Computed values

amorphous InGaZnO4 with 6.9 OH/nm², band of the Ga-O stretch of O bonded to Ga and Si (one mode per cell) at the reacting site before the step O-H* + O-SiH2(NHtBu)* → (O)2SiH2* + tBuNH2 (earlier: SiH2(NHtBu)2 binds at O-H and loses NHtBu as tBuNH2), computational cell 1.2 nm² in area
functional: rev-vdW-DF2
remark: not checked against measurements; one small patch, and a learned potential made the glass
integrated IR absorption intensity per cell, polarised along the surface normal: 1.5 km/mol

α-quartz SiO2(0001) with 9.7 geminal silanols per nm², reaction O-H* + WF6 → O-WF5* + HF (first ligand exchange), simulation box cross-sectional area: 1.44 nm2
functional: RPBE//r²SCAN+rVV10
remark: not checked against measurements
reactant adsorption energy (negative if bound): 0.20 eV
final-state energy with the by-product desorbed, referenced to the isolated reactants: 0.90 eV
reaction energy ΔE at the best site sampled, with reactants and products at infinite separation: 1.19 eV
pre-desorption reaction energy E_rxn (vs. separated reactants): 1.63 eV
ΔE_des (gaseous product): -0.73 eV

Ru(0001) with one hcp-bound O atom per four top-layer Ru atoms (2×2 periodicity), Cl atom (bonded to W, and to Ru of the surface) of intact adsorbed WOCl4, coverage 0.99 × 10¹⁴ cm⁻²
functional: RPBE ΔSCF on r²SCAN+rVV10 geometries
remark: not checked against measurements; at best metastable, as a reacted form is lower
BE(Cl 2p3/2) + Φ(adsorbate-free surface) − BE(Cl 2p3/2, Cl bonded to W in WOCl4 gas): -2.71 eV

a-InGaZnO (In:Ga:Zn = 1:3:6), O atom (bonded to 1 Ga and 2 Zn; 3.80 Å from the defect) at interstitial H (charge -1; as a hydroxyl; nearest metals Zn at 2.5 Å, Zn at 2.6 Å, In at 2.7 Å, In at 2.8 Å and In at 3.1 Å)
functional: r2SCAN
remark: such values missed their lab check; a learned potential made the glass; metals trap two of the electrons, and in HSE06 such forms are almost never as stable as charge +1
nuclear quadrupole coupling constant C_Q of ¹⁷O: 4.73 MHz
EFG asymmetry parameter η: 0.82

α-aluminium oxide (R-3c), C-for-O substitution paired with a Hf-for-Al substitution, minimum-energy configuration at every charge state
functional: r2SCAN
remark: not checked against measurements
defect relaxation volume for q = 0: 15.3 Å³

amorphous In-Zn oxide (In:Zn = 1:3), In atom (neighbours O at 2.15, 2.17, 2.17, 2.18, 2.26 and 2.37 Å; nearest metal Zn at 2.96 Å; 7.48 Å from the defect) at an O vacancy holding one H (charge 0; as H on metal; the missing O was bonded to 2 In and 2 Zn; nearest metals In at 2.0 Å, Zn at 2.1 Å, Zn at 2.3 Å, In at 2.6 Å and Zn at 2.7 Å)
functional: r2SCAN
remark: not checked against measurements; a learned potential made the glass; it may ionize in a larger cell; this method's Ga and In couplings were 30 to 70% too small in two measured radicals; the isotropic part lacks core polarization; this form is never the stable one in HSE06
¹¹⁵In isotropic hyperfine coupling constant: 88.6 MHz
smallest-magnitude principal value of the ¹¹⁵In hyperfine tensor: 88.2 MHz
¹¹⁵In HFCC (intermediate-magnitude principal component): 88.5 MHz
principal value of A(¹¹⁵In) with the largest magnitude: 89.0 MHz

amorphous In-Ga-Zn oxide (In:Ga:Zn = 2:1:1), O atom (neighbours Ga at 1.88 Å (which has 5 O), Zn at 2.08 Å (4 O), Zn at 2.10 Å (5 O), In at 2.15 Å (5 O)), defect-free, quenched sample 7, 1 eV broadening, energy scale calibrated to ZnO's measured peak
functional: LAK with a full core hole on r²SCAN geometries
remark: not checked against measurements; a learned potential made the glass
O K-edge XAS peak cross-section (1st of 3 peaks): 0.98 Mb
σ_peak (O K-edge, 2nd of 3 peaks): 0.79 Mb
oxygen K-edge X-ray absorption cross section at peak 3 of 3: 0.55 Mb

heavily titanium-doped 4H-SiC (P6_3mc) with 1.56% silicon-site substitution (7.6×10²⁰ cm⁻³), neutral dopant in a periodic supercell, quasi-cubic site with 4 C neighbors, undoped r2SCAN lattice parameters, 3m site symmetry, without SOC
functional: r2SCAN
remark: not checked against measurements; another form is close in energy, and other methods may prefer it
Ω_cell × rms electron–dopant matrix element Mkk′ for k and k′ 1.18 Å⁻¹ apart at 0.00 eV from the band edge: 38 eV Å³